trigonal Na3InCl6(0001), 18.5 Å thick film | DFT-PBEsol | electron affinity: 4.6 eV
Hf2C(11-20) in R-3m, 4.9 Å thick film | WC | electron work function: 2.9 eV
OsFeP2 in Pmc2_1 | MS-B86bl | D(E) averaged from about 0.4 eV below to about 0.4 eV above E_F: 0.369 states/eV per atom
RhPtGe2 in Pmn21, (010) surface, 16.6 Å film | DFT (LDA) | D(E) averaged from about 0.2 eV below to about 0.2 eV above E_F: 0.429 states/eV per atom
Ti5Se4(101) in I4/m, 12.9 Å thick film | DFT-PBEsol | electron work function: 3.5 eV
CoAg in P-3m1, Pd substituting for Ag, 1/18 substitution | DFT-PBEsol | D(E) averaged from about 0.4 eV below to about 0.4 eV above E_F: 0.708 states/eV per atom | degree of spin polarisation around E_F: -54.63 % | net magnetic moment of the simulation cell (spin only): 31.02 μB | largest local spin magnetic moment μ_spin: 1.805 μB
Pt2Si in P31m | DFT-r2SCAN | D(E) averaged from about 0.4 eV below to about 0.4 eV above E_F: 0.173 states/eV per atom
CaInAlF6 in P312, La substituting for Ca, 1/6 substitution | DFT-HSE06 | substitutional energy: 1.3 eV